First-principles data

DFT-r2SCAN predicts that Ca2BiTaO6 (calcium bismuth tantalum oxide) (C2/m) has a density ρ of 6.718 g cm⁻³, an average nearest-neighbour interatomic distance of 2.096 Å, a lattice parameter a of 9.912 Å, a b of 5.856 Å, a unit-cell parameter c of 5.782 Å and a conventional-cell β of 123.5 °.

PBEsol0 gives ordered Al0.5Ga0.5S (Cm) a computed minimum direct band gap of 3.551 eV.

DFT (LDA) gives ruthenium tetroxide (RuO4) (C2/c) (at 1 GPa) (remark: doubtful) a directionally averaged hole effective mass (harmonic mean) of 4.105 m_0.

DFT-r2SCAN gives V3Ag (Pm-3m) (at 5 GPa) a mean atomic volume of 14 A^3/atom.

DFT-r2SCAN gives the Sr-Zn-Ga compound SrZn3Ga (I4mm) (+0.75% biaxial strain in the (110) plane) a lattice parameter a of 4.352 Å, a unit-cell parameter c of 10.69 Å, a density ρ of 5.800 g cm⁻³, an average nearest-neighbour interatomic distance of 2.722 Å, a minimum first-shell distance around Ga of 2.571 Å and a distance from gallium to the furthest atom in its first coordination sphere of 2.587 Å.

DFT (LDA) gives Ir2PtCoGe2Si6 (Pm) a density of states within about 0.4 eV of the Fermi energy of 0.297 states/eV per atom.

PET-OMat-S (machine-learned potential) gives Ti8Fe6IrPt (I4/mmm) a Hill-averaged shear modulus GH of 69.89 GPa, an aggregate Young's modulus Y (VRH) of 185.9 GPa, a single-crystal elastic constant C11 of 261.0 GPa, a single-crystal elastic constant C12 of 121.9 GPa, a single-crystal elastic constant C13 of 153.8 GPa and a single-crystal elastic constant C33 of 268.3 GPa.

DFT (LDA) predicts that ordered In0.75Ga0.25Te (Pmmm) (-2.4% uniaxial strain along [010]) has a density of states within about 0.2 eV of the Fermi energy of 0.436 states/eV per atom.

DFT-PBEsol gives a two-dimensional structure of ordered SnS0.5Se0.5 (remark: without LO-TO splitting) an ω_max(Γ) of 271 cm^-1.

DFT-HSE06 gives TiHf2Se3Te3 (Cm) a computed band gap of 0.0 eV.

DFT-r2SCAN gives Hf2ZrGe2 (P4/mbm) (on the lattice of Hf2VGe2) a compression modulus of 205 GPa.

DFT (LDA) gives 1T-vanadium disulfide (at 1.5 GPa) a density of states within about 0.2 eV of the Fermi energy of 0.666 states/eV per atom and an average band velocity magnitude at EF of 3.539 10⁵ m/s.